DFT results

Task: estimate the TASK result for the trigonal KRhSe2 (10-10) surface (P-3m1, no. 164) (9.9 Å slab).
Answer: ionization energy 3.78 eV

Task: estimate the AM05 result for the rhombohedral CaHfO3 (11-20) surface (R-3, no. 148) (11.0 Å slab).
Answer: electron affinity 1.65 eV

Q: What does r²SCAN give for the monoclinic GdNbO4 (010) surface (C2/c, no. 15) (16.5 Å slab)?
A: The ionization energy is 7.31 eV.

Task: estimate the r2SCAN+SOC result for the neutral point defect V_Au (site 1 of 2) in orthorhombic Au4In2Pd (Cmmm, no. 65) (28-atom supercell, referenced to the pure elements) (remark: doubtful: it includes the strain energy of another functional's geometry).
Answer: defect formation enthalpy ΔH_f 0.72 eV